Crystal  Symmetry  System  Method  Result  measured
NiTi2  #65  -  DFT (r2SCAN)  mass per unit volume 5.99 g/cc; energy relative to competing phases 39 meV per atom; atomisation energy per atom 4.92 eV atom⁻¹; density of states at the Fermi energy 0.93 per eV per atom  -
layered perovskite MgK2F4  -  -  DFT (r2SCAN)  high-frequency dielectric constant ε∞ (r2SCAN) 1.97  -
Zr4GdKS6  #164  -  DFT (r2SCAN)  mass per unit volume 5.18 g/cc; energy relative to competing phases 183 meV per atom; atomisation energy per atom 5.55 eV atom⁻¹; density of states at the Fermi energy 0.37 per eV per atom  -
ZrCdAl2  P4/mmm  -  DFT (r2SCAN)  mass per unit volume 5.83 g/cc; energy relative to competing phases 63 meV per atom; atomisation energy per atom 3.88 eV atom⁻¹; density of states at the Fermi energy 0.24 per eV per atom  -
TlGa2F9  P321  -  r²SCAN+rVV10  mass per unit volume 5.82 g/cc; energy relative to competing phases 33 meV per atom; atomisation energy per atom 3.98 eV atom⁻¹  -
KC2N3 (potassium dicyanamide)  #189  -  DFT (r2SCAN)  formation energy from the elements -0.2 eV atom⁻¹  -
PtRhCo2  #123  -  DFT-PBE  magnetocrystalline anisotropy field μ_0H_A (PBE, self-consistent) 19.8 T; dimensionless magnetic hardness κ calculated self-consistently with PBE 3.06; ideal maximum energy product (BH)_max calculated self-consistently with PBE 222 kJ/m³; spontaneous magnetization μ_0M_s in GGA-PBE 1.06 T  -
SnPd2  #189  -  DFT-PBE  net magnetic moment μ 0.0 μB per atom  -
GaLaBa2Te5  #36  -  r²SCAN+rVV10  theoretical band gap 0.7 eV  -
Ni2BaF6  #225  double counting: following, kelvin: 600  PBEsol+DMFT at 600 K  magnetic-ion character at the poorer band edge in DMFT, set to 0 if gapless or if a wide band determines the gap 86 %  -
CsKSr2Cl6  R3  -  r²SCAN+rVV10  mass per unit volume 2.75 g/cc; atomisation energy per atom 4.00 eV atom⁻¹  -
KB2F7  P21212  -  DFT-PBE  net magnetic moment μ 0.0 μB per atom  -
MnTe2 (manganese ditelluride)  #205  -  DFT-PBE  max. atomic moment 3.22 μB; Js 0.00 T; abs(P(EF)) 0.0 %; FM stabilisation energy against the most favourable competing order -13 meV per magnetic atom  ordered moment = 5 μB (pyrite, for Mn)
YBaKF6  #174  -  hybrid DFT (HSE06)  theoretical Eg (direct) 9.01 eV; mass per unit volume 4.60 g/cc  -
Ba3TeF4  #123  -  r²SCANh  net magnetic moment μ 0.0 μB per atom  -
PtSnI6  R-3  -  r²SCAN+rVV10  formation energy from the elements -0.2 eV atom⁻¹  -